Calculated properties

| Compound | Space group | Theory | Result |
|---|---|---|---|
| Ba₂Au₃In₅ | Ibam, no. 72 | DFT (r2SCAN) | mean Bader charge on barium atoms 1.31 e; mean Bader charge on gold atoms -1.08 e; mean Bader charge on indium atoms 0.13 e |
| YBi3O6 | R-3 | DFT (r2SCAN) | mean Bader charge on yttrium atoms 2.23 e; mean Bader charge on bismuth atoms 1.88 e; mean Bader charge on oxygen atoms -1.31 e |
| CaY₂Pd | P4/mmm, no. 123 | DFT (r2SCAN) | mean Bader charge on calcium atoms 1.08 e; mean Bader charge on yttrium atoms 0.63 e; mean Bader charge on palladium atoms -2.33 e |
| BaNiIn₃ | I4mm, no. 107 | DFT (r2SCAN) | mean Bader charge on barium atoms 1.21 e; mean Bader charge on nickel atoms -0.60 e; mean Bader charge on indium atoms -0.20 e |